Calculated properties

[PBEsol+DMFT at 600 K, paramagnetic] orthorhombic La2CoO4: maximum instantaneous local moment along a single axis (DMFT) = 2.86 μB, largest long-lived local moment along one axis in paramagnetic DMFT = 2.8 μB, calculated energy gap of the paramagnetic state from dynamical mean-field theory = 1.7 eV
[PBEsol+DMFT at 600 K, paramagnetic] MnAsO4·H2O in C2/c: maximum instantaneous local moment along a single axis (DMFT) = 4.00 μB, largest long-lived local moment along one axis in paramagnetic DMFT = 3.9 μB, calculated energy gap of the paramagnetic state from dynamical mean-field theory = 2.1 eV
[PBEsol+DMFT at 600 K, paramagnetic] Cu3(TeO3)2Br2 in C2/m: maximum instantaneous local moment along a single axis (DMFT) = 0.95 μB, long-time μ_loc (DMFT) = 0.9 μB
[PBEsol+DMFT at 600 K, paramagnetic] Cl3 K1 Mn1 in Pnma: maximum instantaneous local moment along a single axis (DMFT) = 4.88 μB, largest long-lived local moment along one axis in paramagnetic DMFT = 4.9 μB, calculated energy gap of the paramagnetic state from dynamical mean-field theory = 4.6 eV
[PBEsol+DMFT at 600 K, paramagnetic] MnTiO3-II: maximum instantaneous local moment along a single axis (DMFT) = 4.84 μB, largest long-lived local moment along one axis in paramagnetic DMFT = 4.8 μB
[PBEsol+DMFT at 600 K, paramagnetic] Cl5 Co1 Tl3 in I4/mcm: maximum instantaneous local moment along a single axis (DMFT) = 2.88 μB, largest long-lived local moment along one axis in paramagnetic DMFT = 2.9 μB, calculated energy gap of the paramagnetic state from dynamical mean-field theory = 3.7 eV
[PBEsol+DMFT at 600 K, paramagnetic] Sr2CrSbO6 in I4/m: maximum instantaneous local moment along a single axis (DMFT) = 3.07 μB, largest long-lived local moment along one axis in paramagnetic DMFT = 2.9 μB, calculated energy gap of the paramagnetic state from dynamical mean-field theory = 2.2 eV
[PBEsol+DMFT at 600 K, paramagnetic] Li3Cr4O8 in R-3m: maximum instantaneous local moment along a single axis (DMFT) = 3.05 μB, largest long-lived local moment along one axis in paramagnetic DMFT = 2.9 μB, calculated energy gap of the paramagnetic state from dynamical mean-field theory = 0.6 eV